Computed values

NaO32ScTi15 in Pmm2, #25, gap: HSE06, wavelength: 589, thickness: 500 by r²SCAN with independent particles and HSE06's gap, at 589 nm => n at 589 nm (for ħω < direct E_g) 2.03, birefringence at 589 nm (if below the direct band gap) 0.408
Ba6O11PdTi2 in Immm, #71, gap: HSE06, wavelength: 589, thickness: 500 by r²SCAN with independent particles and HSE06's gap, at 589 nm => n at 589 nm (for ħω < direct E_g) 2.20, birefringence at 589 nm (if below the direct band gap) 0.118
CaN3O3Ta2Y in R3, #146, gap: G0W0, wavelength: 589, thickness: 500 by r²SCAN with independent particles and G0W0's gap, at 589 nm => n at 589 nm (for ħω < direct E_g) 2.66, birefringence at 589 nm (if below the direct band gap) 0.293
AsGa3H3P3 in Cmc21, #36, gap: own, wavelength: 589, thickness: 500 by r²SCAN with independent particles and HSEsol's gap, at 589 nm => n at 589 nm (for ħω < direct E_g) 3.05, birefringence at 589 nm (if below the direct band gap) 0.020
Mg6TaO8 in Cmme, gap: G0W0, wavelength: 589, thickness: 500 by r²SCAN with independent particles and G0W0's gap, at 589 nm => n at 589 nm (for ħω < direct E_g) 1.86, birefringence at 589 nm (if below the direct band gap) 0.261
Ag7HgZrNb7O24 in R3, gap: HSE06, wavelength: 589, thickness: 500 by r²SCAN with independent particles and HSE06's gap, at 589 nm => n at 589 nm (for ħω < direct E_g) 2.41, birefringence at 589 nm (if below the direct band gap) 0.095
O6PoTi2 in Pbcn, #60, gap: own, wavelength: 589, thickness: 500 by r²SCAN with independent particles and r²SCANh's gap, at 589 nm => n at 589 nm (for ħω < direct E_g) 2.66, birefringence at 589 nm (if below the direct band gap) 0.177
CaLu2O4 in Pnma, #62, gap: own, wavelength: 589, thickness: 500 by r²SCAN with independent particles and r²SCAN's gap, at 589 nm => n at 589 nm (for ħω < direct E_g) 2.08, birefringence at 589 nm (if below the direct band gap) 0.050